DFT results

compound & case & functional & remark & result \\
\hline
gas-phase proton-transfer reaction Ta(CH3)3Cl2 + PH3 → Ta(CH3)2(PH2)Cl2 + CH4 & - & ωB97X-D3(BJ) & - & activation entropy at 298 K and 1 bar (from separated reactants, singlet path) -169.6 J/(mol K); zero-point contribution to the activation enthalpy (from separated reactants, singlet path) 9.5 kJ/mol \\
oxidative addition reaction IrCl(CO)3 + CH3CH2I → Ir(C2H5)ClI(CO)3 in the gas phase & - & ωB97X-D3(BJ) & - & activation entropy at 298 K and 1 bar (from separated reactants, singlet path) -173.6 J/(mol K); zero-point contribution to the activation enthalpy (from separated reactants, singlet path) -1.9 kJ/mol \\
gas-phase proton-transfer reaction SiF3I + HI → SiF2I2 + HF & - & ωB97X-D3(BJ) & - & activation entropy at 298 K and 1 bar (from separated reactants, singlet path) -138.0 J/(mol K); zero-point contribution to the activation enthalpy (from separated reactants, singlet path) 4.9 kJ/mol \\
gas-phase proton-transfer reaction GaF2I + HI → GaFI2 + HF & - & ωB97X-D3(BJ) & - & activation entropy at 298 K and 1 bar (from separated reactants, singlet path) -140.5 J/(mol K); zero-point contribution to the activation enthalpy (from separated reactants, singlet path) 0.6 kJ/mol \\
gas-phase abstraction Mo((CH3)3CN)2(N(CH3)2)2 + H → Mo((CH3)3CN)2(CH3NCH2)(N(CH3)2) + H2 & - & ωB97X-D3(BJ) & - & activation entropy at 298 K and 1 bar (from separated reactants, doublet path) -99.0 J/(mol K); zero-point contribution to the activation enthalpy (from separated reactants, doublet path) -5.0 kJ/mol \\
WOCl4(g) + CH3C(O)OH(g) → WO(CH3C(O)O)Cl3(g) + HCl(g) & - & ωB97X-D3(BJ) & - & activation entropy at 298 K and 1 bar (from separated reactants, singlet path) -162.5 J/(mol K); zero-point contribution to the activation enthalpy (from separated reactants, singlet path) -8.1 kJ/mol \\
exchange reaction NbHF4(g) + SiH4(g) → NbH2F3(g) + SiH3F(g) & - & ωB97X-D3(BJ) & - & activation entropy at 298 K and 1 bar (from separated reactants, singlet path) -141.6 J/(mol K); zero-point contribution to the activation enthalpy (from separated reactants, singlet path) 7.4 kJ/mol \\
the gas-phase oxidative addition Rh(Me-amd)(CO)2 + SiH2Cl2 → Rh(Me-amd)(SiH2Cl)Cl(CO)2 & Me-amd: N,N'-dimethylacetamidinate & ωB97X-D3(BJ) & - & activation entropy at 298 K and 1 bar (from separated reactants, singlet path) -190.6 J/(mol K); zero-point contribution to the activation enthalpy (from separated reactants, singlet path) 3.3 kJ/mol \\
gas-phase proton-transfer reaction Ti(OH)2I2 + H2O → Ti(OH)3I + HI & - & ωB97X-D3(BJ) & - & activation entropy at 298 K and 1 bar (from separated reactants, singlet path) -148.1 J/(mol K); zero-point contribution to the activation enthalpy (from separated reactants, singlet path) -6.9 kJ/mol \\
gas-phase protolysis Ni(CH2CHCH2)Cp + CH3C(O)OH → Ni(CH3C(O)O)Cp + CH3CHCH2 & - & ωB97X-D3(BJ) & spin-contaminated & activation entropy at 298 K and 1 bar (from separated reactants, singlet path) -164.2 J/(mol K); zero-point contribution to the activation enthalpy (from separated reactants, singlet path) -13.4 kJ/mol \\
gas-phase proton-transfer reaction InH(CH3)2 + H2 → InH2(CH3) + CH4 & - & ωB97X-D3(BJ) & - & activation entropy at 298 K and 1 bar (from separated reactants, singlet path) -114.5 J/(mol K); zero-point contribution to the activation enthalpy (from separated reactants, singlet path) 10.6 kJ/mol \\